Computed values

Task: estimate the RPBE//r2SCAN+rVV10 result for an inhibitor layer of hexafluoroacetylacetone (enol) (bound by Hhfac → C5HO2F6* + ½ H2) on bare Cu(111) (1.48 nm² cell) (remark: r2SCAN+rVV10 missed its lab check on layers' densities and losses).
Answer: stepwise reaction energy per added molecule for a coverage increase from 0 to 0.7 molecules/nm² 1.11 eV, stepwise reaction energy per added molecule for a coverage increase from 0.7 to 1.3 molecules/nm² 1.02 eV, stepwise reaction energy per added molecule for a coverage increase from 1.3 to 2 molecules/nm² 0.89 eV, stepwise reaction energy per added molecule for a coverage increase from 2 to 2.7 molecules/nm² 1.95 eV and stepwise reaction energy per added molecule for a coverage increase from 2.7 to 3.4 molecules/nm² 4.23 eV